Compound, Symmetry, Case, Method, Remark, Result
Hf2Ag, I4/mmm, -, HISS, -, calculated band gap 0.00 eV
NbWS3Te, P3m1, -, r2SCAN+D3(BJ), -, lowest optical-branch frequency at the BZ center (negative for an imaginary mode) 27.17 cm-1
HfVN2, P-6, -, PBEsol+DMFT, -, maximum PM-phase persistent d-shell moment 0.557 μB; maximum instantaneous local moment of a d shell 1.761 μB; quasi-particle mass in units of the bare band mass 1.385
Mg3AsClI2, Pm, -, PET-OMAD-S+D3(BJ) (machine-learned potential), -, formation energy -1.08 eV/atom
SrAgBi, P-6m2, -, revTPSS, -, mean density of states in a window of roughly ±0.2 eV centred on E_F 0.268 states/eV per atom; Fermi-surface average of v_F 3.992 10⁵ m/s
epsilon-Cu3Sn, Pmmn, +0.8% biaxial strain in the (001) plane, DFT-PBEsol, without LO-TO splitting, highest-frequency Γ mode without LO–TO splitting 218 cm-1
MgZnSe2, I-42d, -, PBEsol+D3, -, m_h* (harmonic average over directions) 0.367 m₀; modulus of rigidity (Hill average) 18.30 GPa; Young's modulus (Voigt–Reuss–Hill average) 50.06 GPa; C11 77.92 GPa; C12 55.48 GPa; C13 56.86 GPa
Sc2Te3, R-3c, -, DFT-HSE06, -, calculated band gap 1.05 eV
InGaS2, P2_1/m, +0.8% equibiaxial strain in (010), MACE-MPA-0 (machine-learned potential), -, V/N 31.2 A^3/atom
Y2AgC, R-3m, -, DFT-r2SCAN, -, formation energy -0.37 eV/atom
Y2TiInN, P4/mmm, -, HSE12s, -, largest on-site spin moment 1.020 μB
SrCaBr4, Cmmm, -, DFT-PBEsol, without LO-TO splitting, highest-frequency Γ mode without LO–TO splitting 189 cm-1
LiCa2AgCl6, R3, -, PET-MAD-S 1.6 (machine-learned potential), -, formation energy -2.18 eV/atom
BeCdZnTe2Se, C2, -, DFT-PBEsol, doubtful, static dielectric constant ε_0 10.9
Zr6InGa, Pm-3, -, SevenNet-l3i5 (machine-learned potential), -, modulus of rigidity (Hill average) 23.72 GPa; Young's modulus (Voigt–Reuss–Hill average) 65.22 GPa; C11 135.2 GPa; C12 62.46 GPa; C44 17.71 GPa; Poisson's ratio (Hill) 0.375
In2AlGaP3As, Cm, +0.5% equibiaxial strain in (010), DFT-PBEsol, -, V/N 23.5 A^3/atom
wurtzite BP, -, "+2.25% biaxial strain parallel to (11-20), zero out-of-plane strain", WC, -, lowest optical-branch frequency at the BZ center (negative for an imaginary mode) 210.0 cm-1
NiZnTe, F-43m, -, PET-OMat-S (machine-learned potential), -, formation energy -0.19 eV/atom
PdZn2, P-3m1, -, DFT-PBEsol, without LO-TO splitting, highest-frequency Γ mode without LO–TO splitting 203 cm-1
ZrTiNSe, P-6m2, -, DFT-HSE06, -, calculated band gap 0.00 eV
Ba2LiAuAs2, P-6m2, -2% equibiaxial strain in (10-10), DFT-PBEsol, -, V/N 25.6 A^3/atom
CaMgTl2Br6, R-3, -, DFT (LDA), -, calculated band gap 3.48 eV
Zr5Co, P4/mmm, under +3% shear between [100] and [001], DFT-r2SCAN, without LO-TO splitting, highest-frequency Γ mode without LO–TO splitting 206 cm-1
Hf2ZrGeO8, I-4, -, DFT-HSE06, -, lowest optical-branch frequency at the BZ center (negative for an imaginary mode) 104.6 cm-1